HSE06 predicts that a hydrogen interstitial in Hf$_{2}$Si$_{2}$N$_{2}$O$_{5}$ glass (mean over sites, Fermi level at the valence band's top, against H2 molecules) (remark: this method failed its lab check in oxides; a learned potential made the glass) has a formation energy (charge +1) of -2.43 eV and a formation energy (charge -1) of 3.36 eV.

r2SCAN+rVV10 gives silicon boron phosphorus oxide glass (Si$_{0.58}$B$_{0.23}$P$_{0.19}$O$_{1.98}$) (remark: a learned potential made the glass) an electronic dielectric constant of 2.16 and a static dielectric constant of 3.89.

r2SCAN+rVV10 predicts that niobium tungsten tantalum oxide glass (Nb$_{0.36}$W$_{0.36}$Ta$_{0.28}$O$_{2.68}$) (remark: a learned potential made the glass; the cells have voids) has a harmonic heat capacity (500 K) of 0.415 J/(g K) and a harmonic heat capacity (600 K) of 0.431 J/(g K).

r2SCAN+rVV10 gives niobium silicon oxide glass (Nb$_{0.58}$Si$_{0.42}$O$_{2.29}$) (remark: a learned potential made the glass; the cells have voids; this method failed its lab check; its conductivities tend to be low) a Allen-Feldman thermal conductivity (600 K) of 0.828 W/(m K).

r2SCAN gives non-crystalline Co-Fe-B-Ta (29 at.% Fe, 20 at.% B and 5 at.% Ta, balance Co) (remark: a learned potential made the glass; this method failed its lab check) a vibrational thermal conductivity at 300 K of 0.82 W/(m K).

r2SCAN+rVV10 gives amorphous Si79Al13P8 oxide (remark: a learned potential made the glass) a density of 2.331 g/cm³, a Young's modulus of 71.625 GPa, a mean coordination of the cations of 4.005, a mean bond length of 1.629 Å and a formation energy of -2.926 eV/atom.

r2SCAN+rVV10 gives Si$_{32.6}$La$_{5.6}$Al$_{2}$O$_{26.3}$N$_{33.5}$ glass (remark: a learned potential made the glass; this method failed its lab check; its conductivities tend to be low) a Allen-Feldman thermal conductivity (600 K) of 1.21 W/(m K).

r2SCAN with HSE06's shift gives amorphous Ti70Al30 oxide (remark: a learned potential made the glass) a calculated Tauc gap of 4.093 eV and a refractive index at 633 nm of 2.208.

r2SCAN+rVV10 gives Hf$_{20.6}$La$_{14.9}$Zr$_{4.8}$O$_{32.2}$N$_{27.4}$ glass (remark: a learned potential made the glass) a harmonic heat capacity (500 K) of 0.320 J/(g K) and a harmonic heat capacity (600 K) of 0.329 J/(g K).

r2SCAN+rVV10 gives Te-Sb-Se glass (37 at.% Sb and 8 at.% Se, balance Te) (remark: a learned potential made the glass) a harmonic heat capacity (100 K) of 0.173 J/(g K), a harmonic heat capacity (150 K) of 0.189 J/(g K), a harmonic heat capacity (200 K) of 0.196 J/(g K), a harmonic heat capacity (250 K) of 0.199 J/(g K), a harmonic heat capacity (300 K) of 0.201 J/(g K) and a harmonic heat capacity (400 K) of 0.203 J/(g K).

r2SCAN+rVV10 predicts that silicon strontium oxide glass (Si$_{0.61}$Sr$_{0.39}$O$_{1.61}$) (remark: a learned potential made the glass; this method failed its lab check; its conductivities tend to be low) has a Allen-Feldman thermal conductivity (100 K) of 0.363 W/(m K), a Allen-Feldman thermal conductivity (150 K) of 0.461 W/(m K), a Allen-Feldman thermal conductivity (200 K) of 0.526 W/(m K), a Allen-Feldman thermal conductivity (250 K) of 0.572 W/(m K), a Allen-Feldman thermal conductivity (400 K) of 0.655 W/(m K) and a Allen-Feldman thermal conductivity (500 K) of 0.686 W/(m K).

r2SCAN+rVV10 predicts that amorphous As31Te50Se19 (remark: a learned potential made the glass; this method failed its lab check; its conductivities tend to be low) has a Allen-Feldman thermal conductivity (600 K) of 0.133 W/(m K).

r2SCAN predicts that Te-Ge-Se glass (22 at.% Ge and 20 at.% Se, balance Te) (remark: a learned potential made the glass) has a static dielectric constant of 18.447.

r2SCAN+rVV10 gives amorphous Si62Al20La18 oxide (remark: a learned potential made the glass) a density of 3.354 g/cm³, a Young's modulus of 78.760 GPa, a mean coordination of the cations of 4.664, a mean bond length of 1.922 Å and a formation energy of -3.160 eV/atom.

r2SCAN+rVV10 gives amorphous Ge7Se93 (remark: a learned potential made the glass) a density of 4.181 g/cm³, a Young's modulus of 11.911 GPa, a mean coordination of 2.140, a mean bond length of 2.364 Å and a formation energy of 0.029 eV/atom.

r2SCAN+rVV10 gives Se-Ge-Ga glass (25 at.% Ge and 15 at.% Ga, balance Se) (remark: a learned potential made the glass) an electronic dielectric constant of 7.56 and a static dielectric constant of 13.2.